Computed values

## interstitial sulfur impurity in an asymmetric Σ75 coincidence boundary of fcc copper, (3 -4 0)/(2 -11 10), 52.2°, site no. 21 of 62 in order of increasing energy from a machine-learning potential, 1.04 solutes per nm²
PBEsol results
remark: not checked against measurements; the solute changed the boundary's structure
binding energy relative to the solute's most stable bulk Cu site, negative when bound: -0.48 eV